Simulation summary

compound; symmetry; case; theory; remark; ΔHf [eV atom⁻¹]
TaZrSiGe3; Pmm2, orthorhombic; (1+1) SL; BEEF-vdW; doubtful: it includes the strain energy of another functional's geometry; -0.22
ZnCdCa2Se4; Pmm2, orthorhombic; -; r²SCAN; -; -1.34
ScCsTe2; R-3m, rhombohedral; -; PET-OMat-S+D3(BJ) (machine-learned potential); -; -1.25
BaSrAu2P2; Pmm2; 2 + 2 superlattice; LDA; doubtful: it includes the strain energy of another functional's geometry; -0.85
TaSbRh6; P4/mmm; 1 + 1 superlattice; SevenNet-0 (machine-learned potential); -; -0.46
VCoIrSi3; R3m; 1 + 1 superlattice; PBEsol; -; -0.52
Cu2Sc; Imma, orthorhombic; -; r²SCAN; -; -0.24
SnNiBa; C2/m, monoclinic; -; r²SCAN; -; -0.50